Calculated properties

At the r2SCAN+rVV10 level, the (11-20) surface of LaNiCuGa (space group R3m) (10.5 Å film) shows a surface energy γ of 1.49 J m-2.